Task: estimate the r2SCAN meta-GGA result for CuIr₄Y₂Ge₃ (P4̄m2).
Answer: ⟨V_Bader⟩(Y) 14.9 Å^3, ⟨V_Bader⟩(Ir) 22.3 Å^3, ⟨V_Bader⟩(Cu) 12.6 Å^3 and ⟨V_Bader⟩(Ge) 14.4 Å^3

Q: What does r²SCAN+U give for Y₃Cu₂CmO₈ (P4mm)?
A: The ⟨V_Bader⟩(Y) is 12.2 Å^3, the ⟨V_Bader⟩(Cu) is 11.3 Å^3, the Bader basin volume averaged over Cm sites is 16.4 Å^3 and the ⟨V_Bader⟩(O) is 12.5 Å^3.

Q: What does r2SCAN meta-GGA give for GaPt₆Mn₅ (Immm)?
A: The ⟨V_Bader⟩(Mn) is 10.2 Å^3, the ⟨V_Bader⟩(Pt) is 19.1 Å^3 and the ⟨V_Bader⟩(Ga) is 10.9 Å^3.

Task: estimate the r²SCAN+U+rVV10 result for double perovskite Cs2NaFeCl6 (Fm-3m).
Answer: ⟨V_Bader⟩(Cs) 35.5 Å^3, ⟨V_Bader⟩(Na) 8.8 Å^3, ⟨V_Bader⟩(Fe) 9.1 Å^3 and ⟨V_Bader⟩(Cl) 30.2 Å^3

Q: What does r2SCAN meta-GGA give for Sc4RhIn3 (P4/mmm)?
A: The ⟨V_Bader⟩(Sc) is 12.8 Å^3, the ⟨V_Bader⟩(Rh) is 25.2 Å^3 and the ⟨V_Bader⟩(In) is 30.4 Å^3.

Task: estimate the r2SCAN meta-GGA result for Sr3Y2O6 (I4/mmm).
Answer: ⟨V_Bader⟩(Sr) 18.4 Å^3, ⟨V_Bader⟩(Y) 13.2 Å^3 and ⟨V_Bader⟩(O) 17.7 Å^3

Task: estimate the r²SCAN+rVV10 result for AuSeO₃Br (P1̄).
Answer: ⟨V_Bader⟩(Au) 18.4 Å^3, ⟨V_Bader⟩(Se) 15.7 Å^3, ⟨V_Bader⟩(Br) 34.0 Å^3 and ⟨V_Bader⟩(O) 13.7 Å^3

Task: estimate the r2SCAN meta-GGA result for InCu₂TeS₂ (Cc).
Answer: ⟨V_Bader⟩(Cu) 14.7 Å^3, ⟨V_Bader⟩(In) 20.1 Å^3, ⟨V_Bader⟩(Te) 34.3 Å^3 and ⟨V_Bader⟩(S) 25.3 Å^3

Task: estimate the r2SCAN meta-GGA result for Rh₃NdSi₂ (P6/mmm).
Answer: ⟨V_Bader⟩(Nd) 18.6 Å^3, ⟨V_Bader⟩(Rh) 18.5 Å^3 and ⟨V_Bader⟩(Si) 11.8 Å^3

Task: estimate the r2SCAN meta-GGA result for AlGaSr₃Si₂ (Imm2).
Answer: ⟨V_Bader⟩(Sr) 21.5 Å^3, ⟨V_Bader⟩(Ga) 28.9 Å^3, ⟨V_Bader⟩(Al) 17.0 Å^3 and ⟨V_Bader⟩(Si) 40.8 Å^3

Q: What does r2SCAN meta-GGA give for Ir₂Rh₃Mo₄ (C2/m)?
A: The ⟨V_Bader⟩(Mo) is 13.0 Å^3, the ⟨V_Bader⟩(Rh) is 14.9 Å^3 and the ⟨V_Bader⟩(Ir) is 17.1 Å^3.

Q: What does r²SCAN+rVV10 give for TaS₂ (P6₃/mmc)?
A: The ⟨V_Bader⟩(Ta) is 12.6 Å^3 and the ⟨V_Bader⟩(S) is 25.7 Å^3.

Q: What does r2SCAN meta-GGA give for Pt₅Zr₃ (P4/mmm)?
A: The ⟨V_Bader⟩(Zr) is 12.4 Å^3 and the ⟨V_Bader⟩(Pt) is 21.0 Å^3.

Task: estimate the r²SCAN+rVV10 result for Y₈Si₃AsTe₄ (R3̄m).
Answer: ⟨V_Bader⟩(Y) 16.5 Å^3, ⟨V_Bader⟩(Si) 35.3 Å^3, ⟨V_Bader⟩(As) 34.5 Å^3 and ⟨V_Bader⟩(Te) 40.4 Å^3

Q: What does r2SCAN meta-GGA give for TaTi₄Hf₃N₈ (R3̄m)?
A: The ⟨V_Bader⟩(Hf) is 10.5 Å^3, the ⟨V_Bader⟩(Ti) is 8.2 Å^3, the ⟨V_Bader⟩(Ta) is 11.1 Å^3 and the ⟨V_Bader⟩(N) is 11.5 Å^3.

Task: estimate the r2SCAN meta-GGA result for monoclinic TaRbO₃.
Answer: ⟨V_Bader⟩(Rb) 26.4 Å^3, ⟨V_Bader⟩(Ta) 9.3 Å^3 and ⟨V_Bader⟩(O) 15.6 Å^3

Q: What does r²SCAN+rVV10 give for ordered BiTe₀.₅S₂.₅ (Cmcm)?
A: The ⟨V_Bader⟩(Bi) is 23.7 Å^3, the ⟨V_Bader⟩(Te) is 22.5 Å^3 and the ⟨V_Bader⟩(S) is 31.3 Å^3.

Task: estimate the r²SCAN+rVV10 result for MnCuRb₂S₄ (Fddd).
Answer: ⟨V_Bader⟩(Rb) 27.7 Å^3, ⟨V_Bader⟩(Cu) 13.1 Å^3, ⟨V_Bader⟩(Mn) 10.3 Å^3 and ⟨V_Bader⟩(S) 31.2 Å^3

Q: What does r2SCAN meta-GGA give for Zn₂PtBa (R3m)?
A: The ⟨V_Bader⟩(Ba) is 30.3 Å^3, the ⟨V_Bader⟩(Pt) is 28.7 Å^3 and the ⟨V_Bader⟩(Zn) is 18.9 Å^3.

Q: What does r2SCAN meta-GGA give for Pd₂PuGeSi (I4mm)?
A: The ⟨V_Bader⟩(Pu) is 20.7 Å^3, the ⟨V_Bader⟩(Pd) is 18.4 Å^3, the ⟨V_Bader⟩(Ge) is 17.6 Å^3 and the ⟨V_Bader⟩(Si) is 14.5 Å^3.

Task: estimate the r2SCAN meta-GGA result for Sc₃PTe₂ (C2/m).
Answer: ⟨V_Bader⟩(Sc) 11.9 Å^3, ⟨V_Bader⟩(P) 29.6 Å^3 and ⟨V_Bader⟩(Te) 36.8 Å^3

Task: estimate the r2SCAN meta-GGA result for L12 ScAl3 (Pm-3m).
Answer: ⟨V_Bader⟩(Sc) 11.5 Å^3 and ⟨V_Bader⟩(Al) 18.9 Å^3

Task: estimate the r²SCAN+U result for NiAs₂O₆ (P3̄1m).
Answer: ⟨V_Bader⟩(Ni) 9.2 Å^3, ⟨V_Bader⟩(As) 5.7 Å^3 and ⟨V_Bader⟩(O) 11.2 Å^3

Q: What does r2SCAN meta-GGA give for In₃Ni₅Ge₂ (Cmcm)?
A: The ⟨V_Bader⟩(Ni) is 12.4 Å^3, the ⟨V_Bader⟩(In) is 17.7 Å^3 and the ⟨V_Bader⟩(Ge) is 15.9 Å^3.